DFT results

Ga vacancy with added 2 H near the interface of amorphous SiO2 on amorphous InGaZnO4 (model 2), 2.4 Å into the amorphous InGaZnO4 from interface 1 by r2SCAN (remark: one site in one model; includes a wider rearrangement of the stack; not checked against measurements) => passivation reaction energy referenced to H2 molecules, with the Fermi level at mid-gap of amorphous InGaZnO4 (negative = exothermic) -3.99 eV